compound & space group & system & experiment & theory & computed Eg [eV] \\
\hline
AlScO₃ & #156 & at 4.5 GPa & - & DFT (PBEsol) & 3.79 \\
Sb₄S₂TeSeI₄ & #6 & +3.6% shear strain between [010] and [100] & - & HSE06@PBE & 1.66 \\
1T-HfS₂ & - & - & band gap = 1.96 eV (n-type) & DFT-LDA & 0.52 \\
B1 ScN & - & -3.6% uniaxial strain along [110] & unstrained ScN (Fm-3m): band gap = 0.9 eV & DFT (PBE) & 0.00 \\